Simulation summary

## BaCa<sub>2</sub>S<sub>3</sub> (Immm, no. 71)
DFT-LDA results
mean atomic volume: 25.0 Å³ per atom

## ZnAl<sub>2</sub>O<sub>4</sub> spinel, -3% biaxial strain in the (110) plane, other dimensions held
GGA-PBEsol results
energy relative to the unstrained structure: 27.36 meV atom⁻¹
half-trace of the in-plane stress tensor (compression negative): -16.40 GPa

## ZrNiGe (P63mc)
MS-B86bl results
DOS within ~0.2 eV of E<sub>F</sub>: 0.264 states/eV per atom

## Mg2GeSiN4 (I-4)
GGA-PBEsol results
mean atomic volume: 11.2 Å³ per atom

## NbAg<sub>2</sub>Cu (P4/mmm, no. 123), on the lattice of NbRu2Cu
PBEsol+SOC results
maximum site-projected spin moment: 0.001 μ_B

## MgNiSi (P4/nmm, no. 129)
DFT-LDA results
DOS within ~0.2 eV of E<sub>F</sub>: 0.490 states/eV per atom

## MoZn<sub>4</sub> (Im-3m, no. 229)
optB86b-vdW+SOC results
total magnetic moment per atom: 0.35 μB/atom

## La<sub>2</sub>AuCu (Pm, no. 6)
HSE results
formation enthalpy: -0.50 eV per atom

## Lu3ScSe3O4 (Amm2)
rev-vdW-DF2 results
remark: doubtful: it includes the strain energy of another functional's geometry
formation enthalpy: -2.88 eV per atom

## γ-H<sub>2</sub>CdO<sub>2</sub>
r2SCAN+D3(BJ)-ATM results
formation enthalpy: -1.18 eV per atom
lab value: H2CdO2 (hexagonal, P-3m1): formation enthalpy -561 kJ/mol (298 K)

## TiAsPS<sub>6</sub> (R3, no. 146)
PET-OMAD-S+D3(BJ) (machine-learned potential) results
bulk modulus B: 22 GPa

## Zr<sub>4</sub>PdLi (P4/mmm, no. 123)
r²SCAN results
remark: without LO-TO splitting
maximum zone-center phonon frequency (no LO-TO splitting): 366 cm⁻¹

## TiRuPt (P6<sub>3</sub>/mmc, no. 194)
r²SCAN results
mean atomic volume: 14.8 Å³ per atom

## PH2F3 (Cmcm), at 2 GPa
rVV10 results
remark: without LO-TO splitting
maximum zone-center phonon frequency (no LO-TO splitting): 2611 cm⁻¹

## ScTiN<sub>2</sub> (R-3m, no. 166)
r²SCAN results
remark: without LO-TO splitting
maximum zone-center phonon frequency (no LO-TO splitting): 637 cm⁻¹

## ZnSiP2 (P-4m2)
GGA-PBEsol results
frequency of the highest optical mode at Γ in the computed cell: 504.3 cm⁻¹